Computed values

Within HSE06, neutral yttrium on the iron site (Y_Fe) in hexagonal Y2Fe3Al (P63/mmc) (calculated in a cell of 36 atoms) (remark: doubtful: the cells may be in different spin or electronic states, so their differences needn't come from the stated change) is found to have a density of states within about 0.4 eV of the Fermi level of 0.533 states/eV per atom, a spin polarisation near the Fermi level of -21.05 %, a net spin moment of the cell of 34.93 μB and a largest spin moment on one atom of 2.850 μB.